DFT results

At the r2SCAN level, Nb3CaNaTe3O18 in P-3m1 shows a net magnetization of 0.00 μ_B/atom.
At the r2SCAN level, TlSbO3 in R-3 shows a net magnetization of 0.00 μ_B/atom.
At the r2SCAN level, Ti2Ta2N3 in R-3m shows a net magnetization of 0.00 μ_B/atom.
According to r2SCAN+rVV10, IrSnS4 in C2/m has a net magnetization of 0.00 μ_B/atom.
According to r2SCAN, In7Co3 in Im-3m has a net magnetization of 0.00 μ_B/atom.
At the r2SCAN level, L21 SnCoCu2 shows a net magnetization of 0.00 μ_B/atom.
According to r2SCAN+rVV10, Pt2TeSe4 in P-3 has a net magnetization of 0.00 μ_B/atom.
According to r2SCAN+rVV10, Sn3Se7 in P-3m1 has a net magnetization of 0.00 μ_B/atom.
At the r2SCAN level, Zr2Ge3 in Pmmn shows a net magnetization of 0.00 μ_B/atom.
According to r2SCAN+U, VNiF4 in P21212 has a net magnetization of 0.00 μ_B/atom.
At the r2SCAN level, NiCs2As2 in P21/c shows a net magnetization of 0.07 μ_B/atom.
At the r2SCAN+rVV10 level, AlMn3As3 in P42/mnm shows a net magnetization of 0.00 μ_B/atom.
According to r2SCAN, NbZrThSb in P21/m has a net magnetization of 0.00 μ_B/atom.
At the r2SCAN+rVV10 level, NbSnO3 in P21/c shows a net magnetization of 0.00 μ_B/atom.
According to r2SCAN, Sn4Pt in Ccce has a net magnetization of 0.00 μ_B/atom.
At the r2SCAN level, RhBa2O5 in Pnma shows a net magnetization of 0.00 μ_B/atom.